DFT results

GGA-PBE predicts that RuRhAl₂ (P4/mmm, tetragonal) (-1% uniaxial strain along [110]) has a volume per atom of 13.5 Å^3/atom.